DFT results

Compound & Symmetry & Functional & Result \\
\hline
Ba8Al10O5(BO3)12 & #2 & r2SCAN shifted to the HSE06 gap & refractive index at long wavelengths 1.64; electronic permittivity 2.70; refractive index at 589 nm 1.66; birefringence at long wavelengths 0.042; birefringence at 589 nm 0.044; Abbe number 68 \\
MgFeSn2O6 & P1 & r2SCAN+U shifted to the HSE06 gap & refractive index at long wavelengths 1.95; electronic permittivity 3.82; refractive index at 589 nm 2.00; birefringence at long wavelengths 0.039; birefringence at 589 nm 0.046; onset of direct absorption at 1 per μm 3.49 eV \\